First-principles data

Q: What does r2SCAN+rVV10 give for one Ag atom adsorbed on the bare (0001) surface of α-Al₂O₃?
A: The nearest-neighbour distance to O at the preferred adsorption site is 2.48 Å, the vertical distance above the outermost atom of the clean surface, at the minimum-energy site is 1.97 Å, the Bader charge at the most stable site is 0.03 e and the abs(ms) of the adatom from Hirshfeld partitioning, lowest-energy adsorption site is 0.61 μB.

Task: estimate the r2SCAN+rVV10 result for a single Ru adatom on bare wurtzite ZnO(10-10) (remark: functionals disagree on its spin).
Answer: adatom–O bond length (shortest) at the lowest-barrier diffusion transition state 2.09 Å, perpendicular height at the transition state for the most favourable hop, referenced to the clean surface's highest atom 1.53 Å, Bader charge at the saddle point for the most favorable hop 0.35 e and absolute Hirshfeld spin moment of the adatom at the saddle point of the easiest hop 3.51 μB